DFT results

RPBE//rev-vdW-DF2 gives the reaction Al(acac)(CH3)* → Al(acac)* + CH3* on Ni(111) (acac: acetylacetonate) (remark: the barrier may be too low, as DFT didn't follow the whole path) an E_a from the adsorbed reactant of 0.95 eV.

RPBE//rev-vdW-DF2 gives the reaction CHC* → C2* + H* on Mo(321) an E_a from the adsorbed reactant of 0.77 eV.

optB88-vdW//rev-vdW-DF2 predicts that c-[CH(O)CHCHCHCH]* → CHCHCHCHCHO* on Rh(111) (remark: the same calculation in rev-vdW-DF2 missed its lab check) has an E_a from the adsorbed reactant of 0.67 eV.

RPBE//rev-vdW-DF2 gives the decomposition CH2N* → HCN* + H* over Si-terminated PtSi(011), indexed with b < a < c an E_a from the adsorbed reactant of 1.12 eV.

optB88-vdW//rev-vdW-DF2 predicts that the elementary step Mo(NH3)Br* → Mo(NH2)Br* + H* on β-Mo2N(001) (Mo/N termination) (remark: the same calculation in rev-vdW-DF2 missed its lab check) has an E_a from the adsorbed reactant of 0.72 eV.

r2SCAN+rVV10//rev-vdW-DF2 gives IrF6(a) → IrF5(a) + F(a) on the Ir(111) facet (remark: the same calculation in rev-vdW-DF2 missed its lab check) an E_a from the adsorbed reactant of 0.16 eV and an energy of the activated complex relative to the reactant in the gas phase of -2.75 eV.

r2SCAN+rVV10//rev-vdW-DF2 gives C2H4* → 2 CH2* on Pt(111) (remark: the same calculation in rev-vdW-DF2 missed its lab check) an E_a from the adsorbed reactant of 1.99 eV and an energy of the activated complex relative to the reactant in the gas phase of 0.23 eV.

rev-vdW-DF2 gives the dissociation of SiHN(C(CH3)(NCH(CH3)2))(CH(CH3)2)* into iPr-amd* and SiH* on the Cu(111) surface (iPr-amd: N,N'-diisopropylacetamidinate) (remark: this method missed its lab check) an E_a from the adsorbed reactant of 0.56 eV.

optB88-vdW//rev-vdW-DF2 gives the reaction SiH* → H* + Si* on Ni/Si-terminated NiSi(010) (axes b < a < c) (remark: the same calculation in rev-vdW-DF2 missed its lab check) an E_a from the adsorbed reactant of 0.16 eV.

optB88-vdW//rev-vdW-DF2 gives Al(CH3)2* dissociation into Al(CH3)* and CH3* on Ru(10-11) (remark: the same calculation in rev-vdW-DF2 missed its lab check) an E_a from the adsorbed reactant of 0.02 eV.

RPBE//rev-vdW-DF2 predicts that BHOH* dissociation into BH* and OH* on W(110) has an E_a from the adsorbed reactant of 1.19 eV.

optB88-vdW//rev-vdW-DF2 gives the elementary step Rh(CO)* → Rh* + CO* on the Al/Rh-terminated RhAl(110) slab (remark: the same calculation in rev-vdW-DF2 missed its lab check) an E_a from the adsorbed reactant of 0.46 eV.

rev-vdW-DF2 gives the reaction Co(Cp)* → Co(cyclo[CCHCHCHCH])* + H* on Co(0001) (remark: this method missed its lab check) an E_a from the adsorbed reactant of 1.07 eV.

optB88-vdW//rev-vdW-DF2 predicts that the reaction AlH(N(CH3)3)* → Al(N(CH3)3)* + H* on Al-terminated γ-TiAl(110) (remark: the same calculation in rev-vdW-DF2 missed its lab check) has an E_a from the adsorbed reactant of 0.24 eV.

optB88-vdW//rev-vdW-DF2 gives the reaction SiH3SiH2SiH2* → SiH3SiH2* + SiH2* on Si-terminated ZrSi2(021) (axes c < a < b) (remark: the same calculation in rev-vdW-DF2 missed its lab check) an E_a from the adsorbed reactant of 0.72 eV.

optB88-vdW//rev-vdW-DF2 gives the reaction Ni(CO)4* → Ni(CO)3* + CO* on Al/Ni-terminated NiAl(110) precovered with 3.2 CH3 per nm² (0.94 nm² cell) (remark: the same calculation in rev-vdW-DF2 missed its lab check on clean surfaces' barriers; it may split as it lands) an E_a from the adsorbed reactant of 0.06 eV.

rev-vdW-DF2 gives PF2* → PF* + F* on Ru/Si-terminated RuSi(110) with the CsCl structure (remark: this method missed its lab check) an E_a from the adsorbed reactant of 0.79 eV.

optB88-vdW//rev-vdW-DF2 gives CH3CH2CH2CH* dissociation into CH3CH2CH2C* + H* on ScSi(010) (Sc/Si termination, c < a < b setting) (remark: the same calculation in rev-vdW-DF2 missed its lab check; the program warned about an electronic state) an E_a from the adsorbed reactant of 0.86 eV.

rev-vdW-DF2 gives *CH3CH(CH3)O → *CH3CHCH3 + *O on C54-TiSi2(111) (Si-terminated) (remark: this method missed its lab check) an E_a from the adsorbed reactant of 1.03 eV.

RPBE//rev-vdW-DF2 predicts that decomposition of adsorbed Al(CH3)2BrCl to adsorbed Al(CH3)BrCl and adsorbed CH3 on Al/Sc-terminated Al3Sc(111) (remark: only an estimate, as no saddle converged) has an E_a from the adsorbed reactant of 0.69 eV.

RPBE//rev-vdW-DF2 predicts that Br atom transfer from adsorbed SiH2Br2 to the Si-terminated (112) surface of tetragonal WSi2, leaving SiH2Br* (remark: the reactant is unbound in this method, so this means little) has an E_a from the adsorbed reactant of 0.25 eV.

r2SCAN+rVV10//rev-vdW-DF2 gives the reaction Ta(NH3)Br5* → Ta(HBr)(NH2)Br4* on N-terminated ε-TaN(10-11) (remark: the same calculation in rev-vdW-DF2 missed its lab check; the path may rise further; only an estimate, as no saddle converged; the top lies below the separated reactants or products) an E_a from the adsorbed reactant of 0.15 eV.

optB88-vdW//rev-vdW-DF2 gives the reaction SiIN(C(CH3)(NCH3))(CH3)* → Me-amd* + SiI* on Si-terminated CoSi2(111) (Me-amd: N,N'-dimethylacetamidinate) (remark: the same calculation in rev-vdW-DF2 missed its lab check) an E_a from the adsorbed reactant of 1.07 eV.

rev-vdW-DF2 gives the reaction Ta(CH3)Cl* → TaCl* + CH3* on Al-terminated Al3Ta(110) (remark: this method missed its lab check; the saddle has no imaginary mode on a rigid slab) an E_a from the adsorbed reactant of 0.78 eV.